{"compound": "amorphous SiO2 with 4.1 OH per nm²", "system": "band of the O-H stretch of hydrogen-bonded OH bonded to Si (the 3rd highest in wavenumber of 3 such; one mode per cell) at the reacting site after the step O-H* + Hf(NEtMe)4 → O-Hf(NEtMe)3* + HNEtMe, 1.5 nm² cell", "method": "rev-vdW-DF2", "remark": "such values missed their lab check in r2SCAN+rVV10; one small patch, and a learned potential made the glass; the product may have lower forms", "harmonic vibrational frequency [cm^-1]": 2168}
{"compound": "B-niobium pentoxide", "space_group": "C2/c", "system": "niobium-site ruthenium (RuNb)", "method": "DD-RSH-CAM", "nearest-neighbor Ru-O distance (charge state 0) [Å]": 1.77, "displacement of Ru from the lattice site in charge state 0 [Å]": 0.14, "nearest-neighbor Ru-O distance (charge state -1) [Å]": 1.79, "displacement of Ru from the lattice site in charge state -1 [Å]": 0.17, "nearest-neighbor Ru-O distance (charge state -2) [Å]": 1.96, "displacement of Ru from the lattice site in charge state -2 [Å]": 0.23}
{"compound": "CH3NCH adsorbed on Si-terminated TiSi(210) (axes b < c < a)", "method": "rev-vdW-DF2", "minimum adsorbate–surface C–Si distance [Å]": 1.85, "minimum adsorbate–surface C–Ti distance [Å]": 2.23, "minimum adsorbate–surface N–Ti distance [Å]": 2.11, "d(C–H) in the adsorbate [Å]": 1.10, "d_max(C-N) within the adsorbate [Å]": 1.47}
{"compound": "Re(0001) with 3.8 Cl per nm² on its terrace", "system": "etch step *ReCl4 + *Cl → ReCl5(g) (the Re is an adatom, and takes Cl from the terrace), 1.05 nm² cell", "method": "r2SCAN+rVV10", "Bader charge of the reacting Cl at the TS [e]": -0.52}